Q: What does B3LYP-D4/C-PCM give for the third transition state in the aqueous cleavage of the Hf-N bond of Hf(OH)3-NHHf(OH)3 (a cluster model of the oxidised surface of a nitride of Hf) by H2O2 (keeping its O-O bond) (3 further explicit waters, etchant at 1 mol/L, a path on which the metal first binds the new group; at this point: H transfer)?
A: The Hf-N bond distance (bond to the leaving group) is 2.285 Å and the magnitude of the imaginary frequency ν‡ is 441 cm⁻¹.

Task: estimate the r²SCAN on HSE06 geometries result for the Ag_Si–H_i center in diamond cubic silicon (charge 0, spin 1, about C3v symmetry, nucleus: Si with 3 Si at 2.32 to 2.33 Å and 1 Ag at 2.44 Å, with the most spin, mean of 3 alike) (remark: not fully relaxed; the isotropic part lacks core polarization).
Answer: Si-29 contact hyperfine constant -45.9 MHz and anisotropic ²⁹Si hyperfine constant b (A∥ = a + 2b) -17.8 MHz

Q: What does DFT (r2SCAN) give for the Ir_Te defect in α-tellurium dioxide?
A: The distance between Ir and its nearest neighbor O in the -3 charge state is 2.07 Å, the off-centre displacement of the Ir atom at charge -3 is 0.72 Å, the distance between Ir and its nearest neighbor O in the -5 charge state is 2.06 Å and the off-centre displacement of the Ir atom at charge -5 is 0.80 Å.

Task: estimate the hybrid DFT (HSE06) result for the Al_Y–Si_Y center in cubic yttrium oxide (charge 0, spin 1/2, on the Y site with 6 O at a mean 2.28 Å and the Y site with 6 O at a mean 2.28 Å, about C1 symmetry, nucleus: Y with 6 O at 2.22 to 2.79 Å, 3.91 Å from the atom with the most spin) (remark: hardly checked against measurements for such a metal; this charge is never the stable one; the orbital term is left out, and may be large; the isotropic part lacks core polarization).
Answer: ⁸⁹Y HFC principal value (smallest in magnitude) -62.3 MHz, yttrium-89 principal hyperfine coupling of intermediate magnitude -64.0 MHz and largest-magnitude principal value of the ⁸⁹Y hyperfine tensor -78.5 MHz

Q: What does DFT (r2SCAN) give for B at a vacancy trap on the Zr sublattice of zirconium nitride [Fm-3m, No. 225] (B next to 3 N)?
A: The smallest ħω of the three localized B modes in a rigid host lattice is 74 meV, the B LVM energy (middle of 3 modes, fixed host) is 95 meV and the highest vibrational mode energy ħω of B (host atoms fixed) is 95 meV.

Q: What does LAK on r²SCAN geometries give for an O atom (bonded to 2 In and 2 Zn; 3.05 Å from the defect) at interstitial H (charge +1; as a hydroxyl; nearest metals Zn at 2.3 Å, In at 2.6 Å, In at 2.7 Å, In at 2.8 Å and In at 3.0 Å) in amorphous indium zinc oxide with an atomic In:Zn ratio of 2:1 (remark: such values missed their lab check; a learned potential made the glass)?
A: The ¹⁷O quadrupole coupling constant (C_Q) is -2.97 MHz.

Q: What does r²SCAN on HSE06 geometries give for the C_N–Mg_Al center in w-aluminum nitride (charge +1, spin 1/2, about C1 symmetry, nucleus: C with 1 N at 1.59 Å, 3 Al at 1.93 to 2.25 Å and 1 Mg at 2.37 Å, part of the defect and with the most spin) (remark: this charge is never the stable one; in a test radical the isotropic part was over 25% off the all-electron value)?
A: The A_iso(¹³C) is 124 MHz and the ¹³C anisotropic hyperfine parameter b (A∥ = a + 2b) is 63.3 MHz.

Task: estimate the HSE06+rVV10 on r²SCAN+rVV10 geometries result for a lone indium (In) atom on free-standing pristine monolayer h-BN, lattice stretched 6% in both in-plane directions (remark: the same calculation in r2SCAN+rVV10 missed its lab check).
Answer: binding strength at the deepest site, measured from the isolated atom (positive if bound) 0.36 eV and energy at the penetration transition state, referenced to the free atom 6.01 eV

Q: What does rev-vdW-DF2 give for the band of the N-H stretch of weakly hydrogen-bonded NH bonded to two Si (2 modes per cell) at the reacting site after the step N-H* + N-Hf(NH2)3* → (N)2Hf(NH2)2* + NH3 (earlier: HfCl4 binds at N-H and loses Cl as HCl, then NH3 replaces the grafted group's Cl with NH2, releasing HCl (three times)) on β-Si3N4(0001) surface terminated with 6.0 NH2 and 6.0 NH per nm² (1.5 nm² cell) (remark: the product may have lower forms)?
A: The average bond length for the stretching mode is 1.029 Å.

Q: What does r²SCAN ΔSCF on r²SCAN+rVV10 geometries give for an F atom (bonded to 3 Rh of the surface) of the adsorbed product of the step WF6 → WF5* + F* on pristine rhodium (111) substrate (coverage 1.01 per nm²) (remark: not checked against measurements; the product may have lower forms)?
A: The ΔBE(F 1s) vs. F bonded to W in WF6(g) (adsorbate-free surface work function Φ added) is -5.65 eV, the F 1s BE shift, initial-state part (adsorbate-free surface WF added, reference: F bonded to W in gas-phase WF6) is -1.90 eV and the F 1s BE shift due to final-state effects, referenced to F bound to W in WF6 vapor (WF of the adsorbate-free surface added to the BE) is -3.75 eV.

Task: estimate the HSE06 on r²SCAN+rVV10 geometries result for polar orthorhombic (Pca21) Hf0.25Zr0.75O2 with Ba on 3.12% of the cation sites and compensating vacancies on 1.56% of the O sites (stress-free, one quasi-random Zr24Hf7BaO63 cell, lowest unconstrained path found for polarization reversal in 32 formula units).
Answer: computed bandgap energy (at the transition state) 5.27 eV

Q: What does HSE06 on r²SCAN+rVV10 geometries give for HfO2 (polar orthorhombic, No. 29) doped with Sc and W on 12.5% and 6.25% of the cation sites respectively (stress-free, one quasi-random Hf26Sc4W2O64 cell, uniform polarization reversal with oxygen crossing the cation planes, through Pbcm) (remark: not checked against measurements)?
A: The barrier height for polarization switching is 202.5 meV per formula unit.

Q: What does DFT (r2SCAN) give for an H atom (neighbours Ga at 1.59 Å (which has 3 O); nearest O at 2.53 and 2.59 Å) at an O vacancy holding two H (charge +2; as one H on metal and a hydroxyl; the missing O was bonded to 1 In and 2 Ga; nearest metals Ga at 1.8 Å, In at 2.2 Å, Ga at 2.5 Å, Ga at 3.4 Å and Ga at 3.8 Å) in amorphous mixed oxide of indium, gallium and zinc in the atomic proportions 2:3:1 (remark: such values missed their lab check, which had only other elements; a learned potential made the glass)?
A: The quadrupolar coupling C_Q(²H) is 0.065 MHz and the asymmetry parameter of the nuclear quadrupole interaction is 0.17.

Task: estimate the harmonic transition-state theory on RPBE//rev-vdW-DF2 result for the reaction SiCl4* → SiCl3* + Cl* on Ni/Si-terminated NiSi(111) precovered with 6.9 CO per nm² (1.16 nm² cell) (remark: the surface itself rearranges; may be too fast, as any rise to the separated fragments isn't counted; the reactant is unbound in this method, so this means little).
Answer: 200 °C forward rate constant, log10(k/s⁻¹) -14.9, 300 °C forward rate constant, log10(k/s⁻¹) -10.2 and 400 °C forward rate constant, log10(k/s⁻¹) -6.9

Task: estimate the DFT (r2SCAN) result for a Ga atom (bonded to 4 O; 2.92 Å from the defect) at interstitial H (charge -1; as H on metal; nearest metals Ga at 1.5 Å, Ga at 2.2 Å, Ga at 2.7 Å, Ga at 2.8 Å and Ga at 2.9 Å) in amorphous Ga2O3 (remark: not checked against measurements; a learned potential made the glass; usually not the lowest form at this charge; without the cell's charged background, about 0.2 eV higher per unit of positive charge; with the core hole its sign may differ).
Answer: Ga 1s binding energy shift in the initial-state approximation, relative to the Ga mean in the pristine film 0.34 eV and ΔEB(Ga 1s, initial state) with respect to the same site in the defect-free cell 0.32 eV

Task: estimate the r²SCAN+rVV10 result for the band of the antisymmetric C-H stretch of CH3 bonded to N (2 modes per cell) at the reacting site before the step SiMe3* → SiMe2* + Me* (earlier: SiMe3(NMe2) dissociates at its bond to NMe2) on pristine Ir(111) slab (1.0 nm² cell) (remark: such values missed their lab check in r2SCAN+rVV10).
Answer: intensity-weighted band centre (harmonic) 3064 cm⁻¹, 0→1 transition wavenumber (Morse oscillator estimate) 2899 cm⁻¹ and harmonic wavenumber ν̃ of the deuterated analogue (D instead of H) 2272 cm⁻¹

Task: estimate the r²SCAN on HSE06 geometries result for the La_Hf–Y_Hf center in ferroelectric orthorhombic hafnium oxide (charge -1, spin 1/2, about C1 symmetry, nucleus: O with 1 O at 2.12 Å, 3 Hf at 2.18 to 2.23 Å and 1 Y at 2.40 Å, 2.12 Å from the atom with the most spin) (remark: this charge is never the stable one; the electron may be partly the host's own).
Answer: ¹⁷O quadrupolar coupling constant CQ -5.26 MHz and spin-up minus spin-down electron count in the atom's Voronoi cell 0.343 electrons

Q: What does PBEsol ΔSCF on r²SCAN+rVV10 geometries give for a C atom (bonded to H and C, and to Si and Ti of the surface; one of 2 alike) of intact adsorbed C2H2 on bare TiSi2 (001) substrate (C54 phase) (coverage 0.64 per nm²) (remark: not checked against measurements; the thin slab distorts; the surface is metastable, as it has a lower form)?
A: The C 1s core-level shift relative to C bonded to H and C in gas-phase C2H2 (adsorbate-free surface's work function added) is -4.40 eV.

Q: What does r²SCAN + transition-state theory give for interstitial N2 in amorphous Ga-Zn-O (Ga:Zn = 1:5) (mean over sites beside voids) (remark: a learned potential made the glass; not checked against measurements; a lower hop is often missed; one hop doesn't show how mobile it is)?
A: The log10 of the lowest-energy-barrier N2 hop rate per second at 100 °C (charge 0) is -7.0, the log10 of the lowest-energy-barrier N2 hop rate per second at 250 °C (charge 0) is -1.3 and the log10 of the lowest-energy-barrier N2 hop rate per second at 400 °C (charge 0) is 1.9.

Task: estimate the RPBE result for Y solute at the Σ5(310)[001] STGB in bcc Mo (one solute atom per 0.78 nm²) (remark: only its sign in r2SCAN was checked against measurements).
Answer: Rice-Wang ΔW_sep per solute, most favorable free-surface site on either side of the fracture (< 0 embrittling) -2.23 eV

Q: What does hybrid DFT (HSE06) give for In on Zn's site next to a vacancy of Zn in wurtzite ZnO [P63mc] (in its lowest form at each charge) (remark: not checked against measurements)?
A: The lowest principal value of the force dipole tensor at defect charge q = 0 (positive when it dilates the crystal) is 4.0 eV, the intermediate principal elastic dipole component, charge 0 (sign convention: positive = expansive) is 8.4 eV and the largest principal value of the elastic dipole tensor in charge state 0 (positive for lattice expansion) is 9.1 eV.

Q: What does r²SCAN + Kubo-Greenwood on PBEsol geometries give for random substitution of aluminum by gallium in scandium trialuminide [Pm-3m, No. 221] (25.0 per 100 lattice sites, or 33% of the Al sites, atoms at rest, averaged over directions)?
A: The residual (zero-temperature) resistivity is 5.0 μΩ-cm and the ρ_res/c (c = defect concentration) is 0.20 μΩ cm per % of sites.

Q: What does LC-ωPBE-D3(BJ)/SMD//B3LYP-D4 give for OH⁻-induced cleavage of the Si-C bond of SiF3-CH2OH in water (cluster model of an as-deposited or plasma-treated low-k film) (3 further explicit waters, etchant at 1 mol/L, associative path) (remark: this method missed its lab check)?
A: The G(reactant complex) − G(separated reactants) at 25 °C is 11.7 kJ mol⁻¹, the Gibbs free energy of the first transition state (Si-O bond formation and H transfer) relative to the separated reactants at 25 °C is 23.3 kJ mol⁻¹, the Gibbs free energy change for forming the intermediate adduct from the separated reactants at 25 °C is -70.7 kJ mol⁻¹, the Gibbs energy of TS II relative to the separated reactants, Si–O bond formation, Si–C bond cleavage and H transfer, 25 °C is 67.7 kJ mol⁻¹ and the G_rel of the product complex (25 °C, reference: infinitely separated reactants) is -174.3 kJ mol⁻¹.

Task: estimate the RPBE//rev-vdW-DF2 result for the reaction NiCp(NO)* → Ni(Cp)* + NO* on Si-terminated NiSi2(111) precovered with 7.8 Cl per nm² (1.15 nm² cell) (remark: an adsorbed state may be short-lived; the surface itself rearranges; the layer rearranges into a higher form than its reference, and a lower one may exist; only an estimate, as no saddle converged; the reactant is unbound in this method, so this means little).
Answer: intrinsic activation energy of the surface step, from the adsorbed reactant 2.87 eV